Calculated properties

Compound  Space group  System  Method  Remark  Result  experiment
(0001)-oriented anti-CdI2-type dititanium oxide surface  -  -  r²SCAN  -  surface energy 1.81 J/m^2  -
monoclinic potassium iron oxide K4Fe2O5  P21/c  -  r²SCAN  -  shear elastic modulus 27 GPa; Young modulus 69 GPa  -
coesite (silica)  -  -  Boltzmann equation in r²SCAN  -  relative coherence contribution to the lattice thermal conductivity at 300 K (BTE, r2SCAN) 7.00 %; max/min LTC anisotropy at 300 K (DFT-r2SCAN + BTE) 1.67; lowest principal lattice thermal conductivity at 300 K from the phonon Boltzmann equation with r2SCAN force constants 6.96 W/m·K; average phonon linewidth-to-frequency ratio at 300 K from the Boltzmann transport equation with r2SCAN 1.20 %; average κ_L (r2SCAN, 300 K) 9 W/m·K  SiO2 (amorphous, fused quartz glass): thermal conductivity 1.4 W/(m K)
tetragonal intermetallic CaMg2Au4  I4/mmm  -  r²SCAN  -  Fermi velocity (RMS average) 8.76 10⁵ m/s; intraband plasma frequency for a-axis polarisation 5.59 eV; b-axis plasma frequency 5.59 eV; plasma frequency ω_p along c 5.14 eV  -
cubic zinc beryllium telluride Zn3BeTe4  P-43m  -  r²SCAN's harmonic phonons, and in part a learned potential's expansion of a structure that it relaxed and DFT didn't  -  zero-point renormalisation (ZPR) of the bandgap using r2SCAN phonons -63 meV; zero-point plus thermal band-gap renormalisation at 300 K (r²SCAN phonons) -150 meV; dE_g/dT near 300 K (r2SCAN phonons) -0.393 meV/K  -
monoclinic Li3Ca2SbO6  C2/m  -  r²SCAN0  -  ε_∞ 2.98; lowest optical phonon frequency at Γ -14 cm⁻¹; maximum zone-center phonon frequency with LO-TO splitting 703 cm⁻¹  -
cubic Al3BP4  P-43m  -  r²SCAN  -  V/N 18.2 Å3/atom  -
orthorhombic intermetallic TiW5  Cmmm  -  r²SCAN+D4  -  ratio of the two largest principal plasma energies (smaller/larger) 0.94; solar absorption efficiency of a flat surface 37 %  -
InAlO2  Pna21  -  HSE06  -  computed min. direct gap 2.60 eV  -
monoclinic calcium gallium nitride Ca3GaN3  C2/m  -  TASK  -  computed E_g^dir − E_g (TASK) 0.02 eV  -
Sc3PdCu8  P3m1  -  phonons alone in r²SCAN, at 300 K  -  r2SCAN electron mean free path at 300 K, including any spin-orbit correction 4.6 nm; electron-phonon resistivity ρ_e-ph at T = 300 K 40.09 μΩ-cm  -
orthorhombic hafnium aluminum carbide Hf3AlC  Cmcm  -  r²SCAN+rVV10  -  formation enthalpy -0.70 eV/atom  -
cubic CaAuBi  -  -  r²SCAN, with independent particles  -  extinction coefficient k of the film at 193 nm 2.24; film refractive index at 193 nm 1.21; thickness giving an optical density (OD) of 3 at a wavelength of 193 nm 50 nm  -
Ti4MnRu3  P4/mmm  -  r²SCAN  the magnetic order is undecided  highest magnetic moment on any atom 2.58 μB; volume magnetization μ_0M 0.11 T; Fermi-level spin polarization magnitude 24 %; magnetic energy difference ΔE = E_other − E_FM (lowest-energy other order) 5 meV per magnetic atom  -
(001)-oriented monoclinic holmium aluminum silicide Ho2Al3Si2 surface  C2/m  -  r²SCAN  -  WF 3.81 eV  -
InAlO3  P63/mmc  -  HSE06  -  largest eigenvalue of the κ_l tensor at 300 K (HSE06 + BTE) 28.78 W/m·K; relative increase in HSE06 κ_ph at T = 300 K with all elements monoisotopic 0.16 %  -
tetragonal copper nickel manganese oxide CuNiMnO4  P4322  temperature: 300, grain: 20  r²SCAN+U  without scattering by spins  maximum directional κ_L at 300 K from the r2SCAN+U phonon Boltzmann transport equation 7.55 W/m·K; directionally averaged isotopically pure lattice thermal conductivity κ_lat at 300 K from the Boltzmann transport equation with r²SCAN+U 5.64 W/m·K; BTE-calculated LTC along the a axis at 300 K using r2SCAN+U 4.60 W/m·K; lattice thermal conductivity along the b axis at 300 K (BTE, r2SCAN+U) 4.60 W/m·K; lattice thermal conductivity along the c axis at 300 K (BTE, r2SCAN+U) 7.55 W/m·K  -
orthorhombic FeAsO4 (ferric arsenate)  Imma  -  r²SCAN+U  -  volumetric mass density 4.04 g cm⁻³; decomposition energy (negative if stable) 13 meV/atom  FeAsO4 (monoclinic, P21/c): density 4.32 g/cm³ (single crystal, specific gravity)
(120)-oriented tetragonal intermetallic LaY5Cu4 surface  P4/m  -  r²SCAN  -  surface energy 1.06 J/m^2  -
tetragonal thallium indium diselenide  I4/mcm  -  r²SCAN+rVV10  without LO-TO splitting  top zone-centre optical mode 235 cm⁻¹  -
monoclinic hafnium tin oxide Hf3SnO8  P2  -  r²SCANh, of the electrons alone, at long wavelengths  -  double refraction 0.065; RI 2.031  -
orthorhombic intermetallic SmZn2  Imma  -  r²SCAN  -  plasma energy ħω_p (r2SCAN) 3.89 eV; electrical resistivity of a square nanowire 8 nm wide at 300 K (r2SCAN) 62.3 μΩ-cm; phonon contribution to the resistivity at 77 K (Ziman formula, r2SCAN meta-GGA) 11.51 μΩ-cm; Drude mean free time of electrons at 300 K from the r2SCAN functional 5.7 fs; r2SCAN phonon-limited TCR at 300 K 0.346 % per K; maximum-to-minimum directional resistivity ratio from the r²SCAN functional 1.53  -
tetragonal CoSn2 (cobalt distannide)  I4/mcm  -  r²SCAN  -  formation enthalpy 0.11 eV/atom  -
tetragonal intermetallic MoCuZn2  P4/mmm  -  r²SCAN  -  compression modulus 165 GPa  -
trigonal RbAl(SeO4)2  P-3m1  -  HSE06  -  computed energy band gap 5.24 eV  -
tetragonal intermetallic NiPdSn4  P4/mmm  -  r²SCAN  -  volumetric mass density 8.28 g cm⁻³; decomposition energy (negative if stable) 14 meV/atom; cohesive energy 3.86 eV/atom; electronic density of states at the Fermi level N(E_F) 0.37 per eV per atom  -
Lu2Pd3Ga  P-3m1  (11-20) surface  r²SCAN  -  surface energy 1.12 J/m^2  -
(010)-oriented orthorhombic cesium bismuth oxide Cs2Bi2O5 surface  Imma  -  r²SCAN  -  surface energy 0.29 J/m^2  -
KAgZnTe2  I-4m2  -  HSE06  -  computed energy band gap 1.46 eV  -
monoclinic Na4PbSi2Se6  C2  -  DD-r²SCANH with spin-orbit coupling  -  computed energy band gap 2.79 eV  -
monoclinic cesium hafnium selenide Cs2Hf3Se6  P21/c  no spin  r²SCAN+rVV10  -  volumetric mass density 6.58 g cm⁻³; cohesive energy 5.01 eV/atom; electronic density of states at the Fermi level N(E_F) 0.358 per eV per atom  -
cubic lead osmium oxide Pb4Os6O19  I23  -  r²SCAN, for the best-conducting or the mean polarisation  -  lowest plasmon energy ħω_p (highest-conductivity or averaged polarization) 10.84 eV  -